Simulation summary

| Crystal | Space group | Case | Theory | Remark | Result |
|---|---|---|---|---|---|
| Pt2Ag3 | I4/mmm | (101) surface, 11.0 Å film | DFT-PBEsol | - | average DOS within approximately ±0.2 eV of the Fermi level 0.512 states/eV per atom |
| Rb₄PtAs₂ | R-3m | - | DFT-HSE06 | - | average DOS within approximately ±0.2 eV of the Fermi level 0.766 states/eV per atom |
| Au₃InAl(010) surface | P2₁/m | t_film = 8.5 Å | DFT-HSE06 | doubtful | average DOS within approximately ±0.2 eV of the Fermi level 0.233 states/eV per atom |
| In3Te2 | R-3m | (11-20) surface, 6.5 Å film | vdW-DF3-opt1 | - | average DOS within approximately ±0.2 eV of the Fermi level 0.326 states/eV per atom |
| Ta₂NiGe(010) surface | P2₁/m | t_film = 7.2 Å | HISS+SOC | - | average DOS within approximately ±0.2 eV of the Fermi level 0.577 states/eV per atom |
| Fe2Zr3Si4 | C2/m | (010) surface, 3.9 Å film | HISS | - | average DOS within approximately ±0.2 eV of the Fermi level 0.401 states/eV per atom |
| SrCuGe(11-20) surface | P-6m2 | t_film = 6.2 Å | DFT-PBEsol | - | average DOS within approximately ±0.2 eV of the Fermi level 0.704 states/eV per atom |
| rutile VO2 | P42/mnm | - | PBEsol+SOC | - | average DOS within approximately ±0.2 eV of the Fermi level 0.513 states/eV per atom; largest on-site spin moment 1.029 μB; maximum magnitude of the site-projected orbital moment 0.021 μB |